DFT results

dissociation step RuH2(PF3)4(a) → RuH2(PF3)3(a) + PF3(a) on the Al-terminated RuAl(100) slab with extra Al preadsorbed at an areal density of 14.9 nm⁻², slab cell with a surface area of 1.61 nm² | rev-vdW-DF2 (remark: the layer is metastable) | Ru-P distance in the transition state (breaking bond): 2.71 Å | magnitude of the transition state's imaginary frequency (rigid slab): 130 cm-1 | net Bader charge on the adsorbate in the transition state: -0.89 e | zero-point correction to the forward barrier: -0.09 eV